DFT results

cubic ordered Sn₀.₅Si₀.₅O₂ (F-43m) / PBE / lowest zone-centre optic mode frequency (negative when imaginary) -126.5 cm-1
HfO2 (P42/nmc), -1.2% biaxial strain in the (001) plane / PBEsol / lowest zone-centre optic mode frequency (negative when imaginary) 110.2 cm-1 / ⟨ε_∞⟩ 5.128; vs expt.: unstrained HfO2 (phase not stated): electronic permittivity = 4 (refractive index squared)
wurtzite InAs (P6₃mc) / PBE / lowest zone-centre optic mode frequency (negative when imaginary) 38.12 cm-1
rhombohedral BiNaS₂ (R-3m), under biaxial strain of -1.5% in the (0001) plane / PET-OMAD-S (machine-learned potential) / lowest zone-centre optic mode frequency (negative when imaginary) 97.05 cm-1
PbI₂, two-dimensional structure / PBE / lowest zone-centre optic mode frequency (negative when imaginary) 53.66 cm-1
trigonal HfCaS₃ (P3m1), with the lattice vectors of SrHfS₃ / PBEsol / lowest zone-centre optic mode frequency (negative when imaginary) 92.93 cm-1
HfW2Mo3N6 (P-3m1) / PET-OMAD-S (machine-learned potential) / lowest zone-centre optic mode frequency (negative when imaginary) 77.31 cm-1
tetragonal TiZrPb₂O₆ (P4/mmm) / PBEsol / lowest zone-centre optic mode frequency (negative when imaginary) -208.0 cm-1